orthorhombic Pd5Ni2Mo (Pbam, #55) was studied in DFT-r2SCAN, where its field gradient Vzz (Mo) equals 3.63 ×10²¹ V/m², its field gradient's asymmetry (Mo) equals 0.08, its quadrupole coupling size (Mo) equals 1.93 MHz, its highest NQR line (Mo) equals 0.578 MHz, its field gradient Vzz (Ni) equals -3.76 ×10²¹ V/m² and its field gradient's asymmetry (Ni) equals 0.18.
Within DFT-r2SCAN, triclinic Pd2Ag5F12 (P-1, #2) is found to have an electron mass (at 9° from [10−1]) of 6.6 m_e, an electron mass (at 15° from b) of 16 m_e and an electron mass (at 27° from [1−11]) of 19 m_e.
Within DFT-r2SCAN, orthorhombic AlY5Ge5 (Cmcm, #63) is found to have a mean Bader charge (Y) of 1.54 e, a mean Bader charge (Al) of 0.43 e and a mean Bader charge (Ge) of -1.63 e.
Within DFT-r2SCAN, cubic CuCoTiHf (F-43m, #216) is found to have a magnetisation of 0.018 T and a spin polarisation at Fermi level of 24 %.
HoPtAs (P63/mmc) was studied in DFT-r2SCAN, where its states at the Fermi level per eV per atom of its element (Ho 5d) equals 0.32, its states at the Fermi level per eV per atom of its element (Pt 5d) equals 0.083, its states at the Fermi level per eV per atom of its element (As 4s) equals 0.010 and its states at the Fermi level per eV per atom of its element (As 4p) equals 0.094.
Within DFT-r2SCAN, tetragonal AgPt3Fe2 (P4/mmm, #123) is found to have a states at the Fermi level of 0.66 per eV per atom.
Within DFT-r2SCAN, YPtSi2 (Cmcm) (remark: metallic, and in good metals electrons carry most of the heat) is found to have a bulk over shear modulus of 2.52, a longitudinal sound speed of 5.17 km/s, a transverse sound speed of 2.63 km/s, a mean sound speed of 2.95 km/s, a Debye temperature of 335 K and a minimum lattice thermal conductivity of 0.84 W/(m K).
Within r²SCAN+rVV10, MgGa2Se4 (I-42m) is found to have a volume of 24.9 Å³/atom.
TlSnVCl6 (P312) was studied in r²SCAN+U+rVV10, where its hole mass (in the ab plane) equals 1.9 m_e and its hole mass (along c) equals 2.7 m_e.
Within DFT-r2SCAN, Pt6AuZn (P4/mmm) is found to have an interband ε2 (0.5 eV) of 118, an interband ε2 (0.75 eV) of 89, an interband ε2 (1 eV) of 45, an interband ε2 (1.25 eV) of 31, an interband ε2 (1.5 eV) of 30 and an interband ε2 (2 eV) of 20.
monoclinic Al2MnI2Br6 (C2/m, #12) was studied in r²SCAN+U+rVV10, where its electron density of states mass equals 12 m_e, its effective density of conduction states at 300 K equals 1e+21 per cm³, its distance to the next conduction band of its spin equals 0.04 eV, its hole mass equals 6.0 m_e, its hole density of states mass equals 6.9 m_e and its effective density of valence states at 300 K equals 4.6e+20 per cm³.
tetragonal Cu3Pt12W (P4/mmm, #123) was studied in DFT-r2SCAN, where its mean Bader basin volume (W) equals 12.2 Å³, its mean Bader basin volume (Pt) equals 16.0 Å³ and its mean Bader basin volume (Cu) equals 10.1 Å³.
Within DFT-r2SCAN, orthorhombic IrNi5Hf2 (Pbam, #55) is found to have a states at the Fermi level per eV per atom of its element (Hf 5d) of 0.12, a states at the Fermi level per eV per atom of its element (Ni 3d) of 0.61 and a states at the Fermi level per eV per atom of its element (Ir 5d) of 0.63.
Within DFT-r2SCAN, orthorhombic Al6Ga2Pt (Immm, #71) is found to have an electrons per atom (filled shells, Al 3p) of 1.9 and a band centre from the Fermi level (filled shells, Al 3p) of -4.39 eV.
Within DFT-r2SCAN, tetragonal Ru3CoY2Si4 (P-4m2, #115) is found to have an interband ε2 (0.5 eV) of 44, an interband ε2 (0.75 eV) of 29, an interband ε2 (1 eV) of 23, an interband ε2 (1.25 eV) of 16, an interband ε2 (1.5 eV) of 13 and an interband ε2 (2 eV) of 15.
tetragonal NbScGe (P4/nmm, #129) was studied in DFT-r2SCAN, where its colour CIELAB (L*) equals 76, its colour CIELAB (a*) equals 1, its colour CIELAB (b*) equals -2 and its colour CIELAB (C*) equals 2.